First-principles data

rev-vdW-DF2 gives a (111) slab of Tl₂PdCl₆ in Fm3̄m (11.2 Å film) an ionization potential of 7.2 eV.
HSEsol gives neutral antisite Al on the Co sublattice in Al₄Co in I4/mmm (25-atom cell) a density of states within about 0.4 eV of the Fermi energy of 0.289 states/eV per atom.
r2SCAN meta-GGA predicts that a neutral Sn vacancy in SnGe14C in P3m1 (64-atom cell, from the pure elements) (remark: doubtful) has an E_form of 1.6 eV.
r2SCAN+D3(BJ)-ATM predicts that a 2D sheet of molybdenum ditelluride has a calculated width of the largest electronic gap close to EF of 1.164 eV and a calculated HOMO-LUMO gap of 1.164 eV.
HSE06 hybrid DFT predicts that AlPd₂Zr₃ in P4/mmm has a density of states within about 0.4 eV of the Fermi energy of 0.724 states/eV per atom.
AM05 gives a (101) slab of Zn₃Ni₂Rh in P4/mmm (8.3 Å film) (remark: doubtful: it includes the strain energy of another functional's geometry) a γ_surf of 2.6 J/m2.
rev-vdW-DF2 predicts that a Si substitutional on Sn in SnZn₂GeAs₄ in I4̄ (1 in 5) (remark: doubtful: it includes the strain energy of another functional's geometry) has a substitutional energy of 0.0 eV.
MACE-MPA-0 (machine-learned potential) gives a neutral Ge vacancy in tantalum digermanide in P3₂12 (27-atom cell, Ge-rich) an E_form of 1.1 eV.
PET-OMat-S (machine-learned potential) predicts that TaNb3Sn8 in P422 has an isotropic shear modulus μ (Hill approximation) of 50.39 GPa, a polycrystalline Young's modulus (Hill) of 126.7 GPa, a highest zone-center phonon frequency of the computed cell of 242.4 1/cm, a mixing energy relative to TaSn₂ and NbSn₂ in the I4/mcm structure of 1.293 meV atom⁻¹, a polycrystalline Poisson's ratio ν (Hill average) of 0.257 and a longitudinal wave velocity of the polycrystalline aggregate of 4.254 km s⁻¹.
r2SCAN meta-GGA gives the (010) surface of FePd5 in Cmmm (5.7 Å film) a work function Φ of 4.8 eV.
r2SCAN meta-GGA gives neutral antisite Pt on the Mg sublattice (next to 4 Mg and 8 Pt) in ZnPt₄Mg₃ in I4/mmm (32-atom cell, from the pure elements) (remark: doubtful) an E_form of 1.2 eV.
HSE06 hybrid DFT gives Pd₅PtLa₈ in I4̄ a density of states within about 0.4 eV of the Fermi energy of 0.793 states/eV per atom.
r2SCAN meta-GGA predicts that Hf8Zn11GaAl12 in Fmmm has a cell length a of 8.058 angstrom, a b-axis length of 16.01 angstrom and a unit cell dimension c of 16.11 angstrom.
vdW-DF-cx gives Pt₂Zr₂Te₂SSe₅ in Pm (remark: doubtful: it includes the strain energy of another functional's geometry) a mixing energy relative to Zr₂Pt₂S₃Se₅ and Zr₂Pt₂Te₃Se₅ in the Pm structure of 19.53 meV atom⁻¹.
EV93 gives a neutral Cl vacancy (1-fold site) in TaCl₃Br in Immm (30-atom cell) a total magnetization of the cell of 0.988 μB and a highest spin moment of any atom of 0.403 μB.
r2SCAN meta-GGA predicts that a Ce substitutional on Ti in C15 Co₂Ti (1 in 8) has a density of states within about 0.4 eV of the Fermi energy of 1.336 states/eV per atom.